DFT results

r²SCAN+rVV10 gives cubic BaPtAs a DOS at the Fermi level (SOC included) of 0.27 per eV per atom.